Q: What does DFT-LDA give for a Ru dopant on an Ir site in Ir₄Ba₃Ge₄ (I4̄2m) (1 out of 12) (remark: doubtful: it includes the strain energy of another functional's geometry)?
A: The ΔE_sub is 0.5 eV.

Q: What does SevenNet-l3i5 (machine-learned potential) give for a Pd dopant on a Mg site in chalcopyrite magnesium silicon arsenide (I4̄2d) (1 out of 16)?
A: The ΔE_sub is 1.0 eV.

Q: What does OFR2 give for a Cu dopant on a Rh site in ZnRhScMg (F4̄3m) (1 out of 8) (remark: doubtful: it includes the strain energy of another functional's geometry)?
A: The ΔE_sub is 0.8 eV.

Q: What does r2SCAN+SOC give for an Au dopant on a Zn site in Zn₂IrSr (P6₃/mmc) (1 out of 16) (remark: doubtful: it includes the strain energy of another functional's geometry)?
A: The ΔE_sub is 0.0 eV.

Task: estimate the DFT (r2SCAN) result for a Hf dopant on a Ti site (8-fold site) in Co₅Ti₃ (Cmmm) (1 out of 12) (remark: doubtful: it includes the strain energy of another functional's geometry).
Answer: ΔE_sub 0.5 eV

Q: What does MACE-MPA-0 (machine-learned potential) give for a Zn dopant on a Cu site in Cu₄IrTa (F4̄3m) (1 out of 16)?
A: The ΔE_sub is -0.2 eV.

Task: estimate the mBEEF result for a Si dopant on a P site in Sr₂PAt (R3̄m) (1 out of 7) (remark: doubtful: it includes the strain energy of another functional's geometry).
Answer: ΔE_sub 3.1 eV

Task: estimate the PET-OMAD-S (machine-learned potential) result for a Cd dopant on a Pb site in Pb₂ScBa₃O₉ (P3̄m1) (1 out of 4).
Answer: ΔE_sub 2.5 eV

Q: What does DFT (r2SCAN) give for Ru substituting for Co (next to 4 Ag, 5 Co and 3 Cu) in Co3AgCu2 (Cm) (1 in 18)?
A: The ΔE_sub is 0.5 eV.

Q: What does PET-MAD-S 1.6 (machine-learned potential) give for a Sr dopant on a La site in Al₆CuLa₂Si₄ (R3̄m) (1 out of 8)?
A: The ΔE_sub is 0.6 eV.

Task: estimate the PET-OMat-S (machine-learned potential) result for a Hf dopant on a Nb site in monoclinic aluminum niobate (1 out of 6).
Answer: ΔE_sub -0.9 eV

Q: What does GAM give for a W dopant on a Cr site in chromium dinitride (CrN₂) (P6₃/mmc) (1 out of 18)?
A: The ΔE_sub is 0.6 eV.

Task: estimate the hybrid DFT (HSE06) result for an Ag dopant on an In site in In₂Zn (Fm3̄m) (1 out of 16) (remark: doubtful: it includes the strain energy of another functional's geometry).
Answer: ΔE_sub 0.2 eV

Q: What does hybrid DFT (HSE06) give for a Li dopant on an Ag site in In₂AgNb (P4/mmm) (1 out of 8) (remark: doubtful: it includes the strain energy of another functional's geometry)?
A: The ΔE_sub is -0.4 eV.

Q: What does r2SCAN+SOC give for S substituting for C (next to 2 W) in YWC2 (Pnma) (1 in 16) (remark: doubtful: it includes the strain energy of another functional's geometry)?
A: The ΔE_sub is -1.0 eV.

Q: What does DFT (PBEsol) give for an Al dopant on a Ge site (site 3 of 3) in Co₆LiGe₆ (P3̄1m) (1 out of 18)?
A: The ΔE_sub is 0.0 eV.